r2SCAN+rVV10 predicts that the reaction Si-H + HBr → Si-Br + H2 of one molecule with one Si-H bond in hydrogenated a-SiCN containing 21 atom % H (Si46N32C26H28 supercell) (at one 1.5 Å bond picked as typical, with the attacked Si bonded to H at 1.50, C at 1.82, C at 1.84 and C at 1.88 Å, and the leaving H to 1 Si, in the product) (remark: the glass is a bond-switching model) has a net charge on the attacked Si by Bader partitioning of 2.74 e and a net atomic charge of the molecule's Br from Bader analysis of -0.70 e.
r2SCAN+rVV10 predicts that the reaction Si-O + H2S → Si-SH + H-O of one molecule with one Si-O bond in OSG (SiCOH) with one methyl group per Si atom (modeled as Si22C22O33H66) (at one 1.65 Å bond picked for a low product, with the attacked Si bonded to 3 O and 1 C, and the leaving O to 2 Si at an angle of 128° to the bond, before the molecule comes) (remark: the glass is a bond-switching model) has a net charge on the attacked Si by Bader partitioning of 3.14 e and a net Bader charge on the departing O of -1.64 e.
r2SCAN+rVV10 predicts that the reaction Si-O + CH3OH → Si-OCH3 + H-O of one molecule with one Si-O bond in amorphous SiO2 network averaging 1/6 OH group per Si atom (model stoichiometry Si36O75H6) (final state, r(Si–O) = 1.61 Å before reaction, one bond chosen for a low product energy, attacked SiO_4, leaving OSi_2, angle to the bond 141°) (remark: the glass is a bond-switching model) has a net charge on the attacked Si by Bader partitioning of 3.26 e, a net Bader charge on the departing O of -1.48 e, a net atomic charge of the molecule's O from Bader analysis of -1.40 e and a partial charge (Bader) on the transferred H of 0.67 e.
r2SCAN+rVV10 gives the reaction Si-O + H2S → Si-SH + H-O of one molecule with one Si-O bond in PSG with a 1:8 P:Si atomic ratio (modeled as Si32P4O74) (one typical scissile bond of 1.61 Å in the bare host, first coordination shell of the Si to be attacked: 4 O, of the leaving O: 2 Si subtending 158°) (remark: the glass is a bond-switching model) a net charge on the attacked Si by Bader partitioning of 3.27 e and a net Bader charge on the departing O of -1.64 e.